{"formula": "aluminum on the silicon site near the interface of SiO2 on polar-face Al0.25Ga0.75N", "case": "d = 1.7 Å into a-SiO2 from the metal-polar (0001) Al0.25Ga0.75N interface (#1), 4 O nearest neighbours", "xc": "HSE06", "remark": "one site in one model; involves a charge at which the stack's own anions bond to each other; this method missed its lab check", "E(+1/0) − E_V, with E_V of Al0.25Ga0.75N [eV]": 0.64, "E_CBM(Al0.25Ga0.75N) − ε(+1/0) [eV]": 3.08, "Fermi level above the amorphous SiO2 VBM at which charge states +1 and 0 have equal formation energy [eV]": 1.64, "trap depth below the conduction band of amorphous SiO2, +1/0 transition [eV]": 5.83}
{"formula": "missing Al atom near the interface of an Al2O3 film on Al0.25Ga0.75N(0001)", "case": "Al0.25Ga0.75N side of interface 1, the Ga-face (0001) of Al0.25Ga0.75N facing Al2O3, 6.0 Å in, 4 N neighbours", "xc": "TASK", "remark": "one site in one model; one charge is only metastable; the defect moves or rebonds away from this site; the same calculation in HSE06 missed its lab check", "E(+4/+3) − E_V, with E_V of Al0.25Ga0.75N [eV]": -0.43}
{"formula": "Al vacancy near the Si3N4/polar-Al0.25Ga0.75N interfaces", "case": "5.8 Å deep in Al0.25Ga0.75N, measured from interface 1 (metal-polar (0001) face of Al0.25Ga0.75N against Si3N4), 4 N neighbours", "xc": "r2SCAN", "remark": "one site in one model; a metastable level in HSE06; the defect moves or rebonds away from this site; the same calculation in HSE06 missed its lab check", "E(+3/+2) − E_V, with E_V of Al0.25Ga0.75N [eV]": 0.56, "E(+2/+1) − E_V, with E_V of Al0.25Ga0.75N [eV]": 0.42, "E(+1/0) − E_V, with E_V of Al0.25Ga0.75N [eV]": 0.03}